Computed values

Ga5AlP3As3 (P3m1, no. 156) by HSE06 hybrid DFT => calculated widest gap near the Fermi level 1.811 eV, calculated gap between filled and empty levels 1.811 eV
chalcopyrite CuAlS2, O dopant on a S site, 1 of 16 replaced by r2SCAN meta-GGA => calculated widest gap near the Fermi level 2.112 eV, calculated gap between filled and empty levels 2.112 eV; vs observed: undoped CuAlS2 (chalcopyrite, I-42d): band gap 3.5 eV (direct)
RbK4CuO2Se (P4/mmm, no. 123), Ba dopant on a Rb site, 1 of 4 replaced by DD-r²SCANH (remark: doubtful) => calculated widest gap near the Fermi level 2.554 eV, net spin moment of the cell 1 μB
SiC, 2D form by HISS => calculated widest gap near the Fermi level 3.742 eV, calculated gap between filled and empty levels 3.742 eV